Simulation summary

[DFT (PBE)] SiTiN2 (R-3m), W substituting for Ti, 1 in 7: density of states within about 0.4 eV of the Fermi energy = 0.253 states/eV per atom
[r2SCAN meta-GGA] ordered Ta0.6Nb0.4C (I4/mmm), B substituting for C (next to 4 Nb and 2 Ta), x_B = 20%: density of states within about 0.4 eV of the Fermi energy = 0.324 states/eV per atom
[DFT (PBEsol)] TaMoCN (R3m), Ge substituting for C, 1 in 7: density of states within about 0.4 eV of the Fermi energy = 0.394 states/eV per atom
[rSCAN] ScAlAs2 (R-3m), S substituting for As, 12.5% S (remark: doubtful): density of states within about 0.4 eV of the Fermi energy = 0.252 states/eV per atom